First-principles data

the RPA on the bulk modulus (on r²SCAN's orbitals) gives YHf3N4 [P63/mmc] a B_RPA of 252 GPa.

the RPA on the bulk modulus (on r²SCAN's orbitals) gives Sr2PbO4 [Pbam] a B_RPA of 108.6 GPa.

the RPA on the bulk modulus (on r²SCAN's orbitals) gives Bi2Mg4O9 [P-3c1] a B_RPA of 138.7 GPa.

the RPA on the bulk modulus (on r²SCAN's orbitals) predicts that antiperovskite Sc3AlC has a B_RPA of 106 GPa.

the RPA on the bulk modulus (on r²SCAN's orbitals) predicts that Ti3Ta2C4 [C2/m] has a B_RPA of 229 GPa.

the RPA on the bulk modulus (on r²SCAN's orbitals) predicts that ScTi4N5 [Immm] has a B_RPA of 266 GPa.

the RPA on the bulk modulus (on r²SCAN's orbitals) predicts that La4As3 [I-43d] has a B_RPA of 70.4 GPa.

the RPA on the bulk modulus (on r²SCAN's orbitals) predicts that Ca2Cu2Si [Immm] has a B_RPA of 60.1 GPa.